Simulation summary

Within r2SCAN-D4//ωB97X-D3(BJ), the gas-phase dissociative electron attachment e⁻ + MoH2Cl3 → MoH2Cl2 + Cl⁻ (remark: not checked against measurements) is found to have a thermochemical reaction threshold ΔE(0 K) of -0.19 eV.
Within ωB97M-V//ωB97X-D3(BJ), gaseous AsF3 (name: arsenic trifluoride) is found to have a F 2p contribution to the orbital from which the electron is removed in vertical ionisation of 49 %, an As 4s contribution to the orbital from which the electron is removed in vertical ionisation of 28 %, an As 4p contribution to the orbital from which the electron is removed in vertical ionisation of 20 % and a √⟨r²⟩ of the orbital emptied upon vertical ionization of 1.6 Å.